Sr2Pt3O8 (R-3m) by SevenNet-0 (machine-learned potential) => bulk modulus 123 GPa
NbC (columbium carbide), (001)-oriented slab, about 11 Å thick, with Hf for the outermost Nb by rSCAN => density of states within about 0.2 eV of the Fermi level 0.284 states/eV per atom